| compound | system | theory | remark | change in electron barrier height, ΔΦ_B,n (positive = higher EWF) [eV] |
|---|---|---|---|---|
| O in place of N in a stack of (001) monoclinic HfO2 between (001) TaN electrodes | 4.3 Å into the electrode, measured from interface 1, bonded to 6×Ta, 7.5×10¹³/cm² | HSE06 | one site in one model; includes a wider rearrangement of the stack; only its sign was checked against measurements | -0.01 |
| interstitial F in a heterostructure of amorphous HfO2 between TiN(001) electrodes | d = 1.7 Å from the electrode's outermost plane, interface 1, 8.6×10¹³ cm^-2 | PBEsol | one site in one model; includes a wider rearrangement of the stack; only its sign was checked against measurements | 0.21 |
| interstitial O in a stack of amorphous SiO2 between Ru(0001) electrodes with 1.1 more O per nm² | 1.1 Å from the electrode's outer plane at interface 2, 10.5×10¹³ per cm² | r²SCAN | one site in one model; only its sign was checked against measurements | 0.08 |
| interstitial O atom in a symmetric W(110)/amorphous HfO2/W(110) structure | 3.4 Å deep in the electrode from interface 1, areal density 8.8×10¹³ cm⁻² | LAK | one site in one model; includes a wider rearrangement of the stack; only its sign was checked against measurements | -0.06 |
| interstitial O in a stack of amorphous Ta2O5 between TiN(001) electrodes | 1.9 Å from the electrode's outer plane at interface 2, 8.6×10¹³ per cm² | PBEsol | one site in one model; the oxide holds a little charge at the Fermi level; only its sign was checked against measurements | 0.04 |
| Cl in place of O in a stack of (001) monoclinic HfO2 between (001) TaC electrodes | d = 2.3 Å from the electrode's outermost plane, interface 1, 2 Hf + 1 Ta coordination, 7.5×10¹³ cm^-2 | r²SCAN | one site in one model; another form of the defect shifts it differently; includes a wider rearrangement of the stack; only its sign was checked against measurements | 0.37 |
| C on O's site in a stack of monoclinic ZrO2(010) between TiN(001) electrodes | 3.1 Å from the electrode's outer plane at interface 1, in the monoclinic ZrO2, at a site bonded to 1 Ti + 2 Zr, 9.2×10¹³ per cm² | HSE06 | one site in one model; the defect moves or rebonds away from this site; includes a wider rearrangement of the stack; another form of the defect shifts it differently; only its sign was checked against measurements | 0.43 |
| Mg_Hf defect in an MIM stack of orthorhombic Hf0.5Zr0.5O2 between TiN(111) electrodes with an excess of 5.6 O/nm² | interface 1, 3.0 Å from the electrode's outer plane, site bound to 7 O, 6.3×10¹³ /cm² | PBEsol | one site in one model; the oxide holds a little charge at the Fermi level; only its sign was checked against measurements | 0.19 |
| interstitial O in a stack of monoclinic HfO2(010) between Mo(110) electrodes with 5.6 more O per nm² | 3.3 Å deep in the electrode from interface 1, areal density 9.4×10¹³ cm⁻² | PBEsol | one site in one model; only its sign was checked against measurements | 0.00 |
| an O vacancy in a stack of amorphous Al2O3 between TiN(001) electrodes | 2.0 Å from the electrode's outer plane at interface 2, at a site bonded to 2 Al + 1 Ti, 8.6×10¹³ per cm² | PBEsol | one site in one model; only its sign was checked against measurements | 0.01 |
| interstitial O atom in a stack of amorphous SiO2 between two W(110) electrodes, with 1.8 excess O atoms per nm² | 3.6 Å deep in the electrode from interface 1, areal density 8.8×10¹³ cm⁻² | HSE06 | one site in one model; only its sign was checked against measurements | 0.05 |
| substitutional F at the O site in amorphous HfO2 between two Pt(111) electrodes | d = 2.7 Å from the electrode's outermost plane, interface 1, 2 Hf + 1 Pt coordination, 9.9×10¹³ cm^-2 | LAK | one site in one model; run without spin; only its sign was checked against measurements | -0.02 |
| Cl on O's site in a stack of amorphous SiO2 between TaN(001) electrodes with 4.0 more O per nm² | d = 2.5 Å from the electrode's outermost plane, interface 1, 1 Si + 1 Ta coordination, 8.0×10¹³ cm^-2 | LAK | one site in one model; only its sign was checked against measurements | -0.42 |
| an O vacancy in a stack of amorphous Al2O3 between TaN(001) electrodes with 4.8 more O per nm² | 2.0 Å from the electrode's outer plane at interface 2, at a site bonded to 1 Al + 1 Ta, 8.0×10¹³ per cm² | LAK | one site in one model; only metastable here; includes a wider rearrangement of the stack; only its sign was checked against measurements | 0.06 |
| interstitial hydrogen in an a-SiO2 stack contacted on both sides by TiN(001) electrodes, with an O excess of 1.7 nm⁻² | 3.2 Å deep in the electrode from interface 1, areal density 8.6×10¹³ cm⁻² | PBEsol | one site in one model; only its sign was checked against measurements | 0.00 |
| Mo on Si's site in a stack of amorphous SiO2 between Mo(110) electrodes with 1.8 more O per nm² | interface 1, 2.4 Å from the electrode's outer plane, site bound to 4 O, 8.9×10¹³ /cm² | HSE06 | one site in one model; includes another atom's leaving its site; includes a wider rearrangement of the stack; only its sign was checked against measurements | 0.31 |
| O vacancy in an m-HfO2(001) stack contacted on both sides by Ti3AlC(001) electrodes | d = 2.0 Å from the electrode's outermost plane, interface 1, 2 Hf + 1 Ti coordination, 7.5×10¹³ cm^-2 | HSE06 | one site in one model; includes a false magnetism of the electrode; only its sign was checked against measurements | 0.17 |
| Cl_O in W(001)/o-Hf0.5Zr0.5O2/W(001) | d = 2.3 Å from the electrode's outermost plane, interface 1, 2 Hf + 1 W coordination, 7.5×10¹³ cm^-2 | PBEsol | one site in one model; includes a wider rearrangement of the stack; the oxide holds a little charge at the Fermi level; only its sign was checked against measurements | 0.16 |